Simulation summary

Q: What does HSE06 on r2SCAN geometries give for an O atom (neighbours Ga at 1.81 Å (which has 4 O), Zn at 1.99 Å (3 O), In at 2.11 Å (5 O); 3.18 Å from the defect) at an O vacancy holding one H (charge 0; as H on metal; the missing O was bonded to 1 Ga and 2 Zn; nearest metals Ga at 1.7 Å, Zn at 1.8 Å, Zn at 1.8 Å, In at 3.1 Å and Zn at 3.5 Å) in InGaZnO4 in a low-density amorphous state at 5.24 g/cm³ (remark: a learned potential made the glass; it may ionize in a larger cell; this form is never the stable one in HSE06)?
A: The net s spin on the atom (in its PAW sphere) is 0.007 electrons and the net p spin on the atom (in its PAW sphere) is 0.039 electrons.